Crystal & Space group & Method & Mean Ge–neighbor distance (8 nearest neighbors) [angstrom] \\
\hline
Fe$_{6}$Mn$_{3}$SiGe$_{2}$ & Immm & GGA-PBEsol & 2.435 \\